Simulation summary

| compound | symmetry | case | method | result |
|---|---|---|---|---|
| Pd₂Se₃ | - | neutral selenium-on-palladium antisite defect in a sheet, 20-atom simulation cell | HSE06 | calculated widest DOS gap near the Fermi level E_F 1.017 eV; calculated HOMO-LUMO energy gap ΔE_HL 1.017 eV |
| NbPd | P4/mmm | (101) surface, 11.5 Å film | PET-MAD-S 1.6 (machine-learned potential) | E_surf 2.25 J m⁻² |